Computed values

r2SCAN+rVV10//rev-vdW-DF2 run on CHCCHCHCO on the (110) surface of molybdenum (remark: the same calculation in rev-vdW-DF2 missed its lab check) finished: formation energy E_f with respect to gaseous CH4, H2O and H2 = 3.47 eV